| compound | case | method | remark | result |
|---|---|---|---|---|
| Si–Si bond scission in SiH(SiH₃)₂-SiH₃ (Si cluster model) by aqueous F⁻ in the presence of NH₄⁺ | 3 further explicit waters, etchant at 1 mol/L, its parts already together, associative path | LC-ωPBE-D3(BJ)/SMD//B3LYP-D4 | this method missed its lab check | Gibbs energy barrier at 25 °C (largest rise from the reactants or any minimum reached first) 140.0 kJ/mol; log10 of the Eyring rate per bond in s⁻¹ (25 °C, 1 mol/L of preassociated etchant) -11.7 |
| aqueous cleavage of the Ge-H bond of GeH(GeH3)2-H (a cluster model of germanium) by water (helped by F⁻) | 3 further explicit waters, etchant at 1 mol/L, direct path with no adduct | ωB97M-V/SMD//B3LYP-D4 | this method missed its lab check; ωB97M-V's barriers for Ge and SiGe are far above those from measured etch rates | Gibbs energy barrier at 25 °C (largest rise from the reactants or any minimum reached first) 160.8 kJ/mol; log10 of the Eyring rate per bond in s⁻¹ (25 °C, 1 mol/L of etchant) -15.4; log10 of the second-order Eyring rate constant per bond in L mol⁻¹ s⁻¹ (25 °C, dilute limit) -15.4 |
| aqueous cleavage of the Si-C bond of Si(OH)3-CH2Cl (a cluster model of a low-k film, as made or after a plasma) by F⁻ | 3 further explicit waters, etchant at 1 mol/L, associative path | r2SCAN-D4/SMD//B3LYP-D4 | this method missed its lab check | Gibbs energy barrier at 25 °C (largest rise from the reactants or any minimum reached first) 116.6 kJ/mol; log10 of the Eyring rate per bond in s⁻¹ (25 °C, 1 mol/L of etchant) -7.6 |
| aqueous-phase attack of the H₂F₃⁻ ion that cleaves the Si–N bond of Si(OH)₃-N(SiH₃)₂ (a cluster representing silicon nitride) | 3 further explicit waters, etchant at 1 mol/L, associative path | LC-ωPBE-D3(BJ)/SMD//B3LYP-D4 | this method missed its lab check; ωB97M-V's Si-N barriers are far below those from measured etch rates | Gibbs energy barrier at 25 °C (largest rise from the reactants or any minimum reached first) 59.3 kJ/mol; log10 of the Eyring rate per bond in s⁻¹ (25 °C, 1 mol/L of etchant) 2.4 |
| Si-Si bond cleavage in SiH(OH)₂-SiH₃ (a cluster model of silicon) by HF in aqueous solution | 3 further explicit waters, etchant at 1 mol/L, an alternative to the lowest path found, associative path | LC-ωPBE-D3(BJ)/SMD//B3LYP-D4 | this method missed its lab check | Gibbs energy barrier at 25 °C (largest rise from the reactants or any minimum reached first) 94.3 kJ/mol |
| aqueous oxidation of the Si-Si bond of SiH(GeH3)(SiH3)-SiH3 (a cluster model of SiGe) by HO2⁻ | 3 further explicit waters, etchant at 1 mol/L, multistep oxidation | PBE0-D3(BJ)/SMD//B3LYP-D4 | this method missed its lab check | Gibbs energy barrier at 25 °C (largest rise from the reactants or any minimum reached first) 43.5 kJ/mol; log10 of the Eyring rate per bond in s⁻¹ (25 °C, 1 mol/L of etchant) 5.2 |
| aqueous-phase attack of the OH⁻ ion that cleaves the Si–N bond of Si(NHSiH₃)₂(NH₂)-NHSiH₃ (a cluster representing silicon nitride) | 3 further explicit waters, etchant at 1 mol/L, associative path | LC-ωPBE-D3(BJ)/SMD//B3LYP-D4 | this method missed its lab check; ωB97M-V's Si-N barriers are far below those from measured etch rates | Gibbs energy barrier at 25 °C (largest rise from the reactants or any minimum reached first) 59.8 kJ/mol; log10 of the Eyring rate per bond in s⁻¹ (25 °C, 1 mol/L of etchant) 2.3 |
| the aqueous cleavage of the Zn-O bond of Zn(OH)(H2O)2-OSn(OH)3 (a cluster model of an oxide of In, Ga, Zn or Sn, such as IGZO or ITO) by oxalic acid | 3 further explicit waters, etchant at 1 mol/L, a path on which the metal first binds the new group | PBE0-D3(BJ)/SMD//B3LYP-D4 | this method missed its lab check; the vibrations don't confirm a saddle; the metal has fewer neighbors than in many solids, so may react far more easily than its film; the metal may hold too few waters; ωB97M-V's barriers on metals are below measured ones; forms with a further bridge, which can be much lower, were left out | Gibbs energy barrier at 25 °C (largest rise from the reactants or any minimum reached first) 32.7 kJ/mol; log10 of the Eyring rate per bond in s⁻¹ (25 °C, 1 mol/L of etchant) 7.1 |
| Si-N bond scission by aqueous HCl in Si(OH)₃-NHSiH₃ (a model cluster for Si3N4) | 3 further explicit waters, etchant at 1 mol/L, its parts already together, associative path | ωB97M-V/SMD//B3LYP-D4 | this method missed its lab check; ωB97M-V's Si-N barriers are far below those from measured etch rates | Gibbs energy barrier at 25 °C (largest rise from the reactants or any minimum reached first) 44.0 kJ/mol; log10 of the Eyring rate per bond in s⁻¹ (25 °C, 1 mol/L of preassociated etchant) 5.1 |
| the aqueous cleavage of the Ge-Sn bond of GeF3-SnH3 (a cluster model of GeSn) by HF2⁻ | 3 further explicit waters, etchant at 1 mol/L, associative path | PBE0-D3(BJ)/SMD//B3LYP-D4 | this method missed its lab check; B3LYP-D4 and ωB97M-V disagree, so the saddle may be misplaced | Gibbs energy barrier at 25 °C (largest rise from the reactants or any minimum reached first) 113.7 kJ/mol; log10 of the Eyring rate per bond in s⁻¹ (25 °C, 1 mol/L of etchant) -7.1 |
| aqueous Ge–H oxidation of germanium, modeled as a GeH(GeH₃)F-H cluster, with H₂O₂ as the oxidant | 3 further explicit waters, etchant at 1 mol/L, an alternative to the lowest path found, one-step oxidation | ωB97M-V/SMD//B3LYP-D4 | this method missed its lab check; probably too high, as this functional overestimates saddles with a long O-O bond; ωB97M-V's barriers for Ge and SiGe are far above those from measured etch rates | Gibbs energy barrier at 25 °C (largest rise from the reactants or any minimum reached first) 171.7 kJ/mol |
| Ge–H bond scission by OH⁻(aq) in the SiGe model cluster Ge(SiH₃)F₂–H | 3 further explicit waters, etchant at 1 mol/L, associative path | r2SCAN-D4/SMD//B3LYP-D4 | this method missed its lab check; rough, as its top isn't a saddle; ωB97M-V's barriers for Ge and SiGe are far above those from measured etch rates | Gibbs energy barrier at 25 °C (largest rise from the reactants or any minimum reached first) 120.9 kJ/mol; log10 of the Eyring rate per bond in s⁻¹ (25 °C, 1 mol/L of etchant) -8.4 |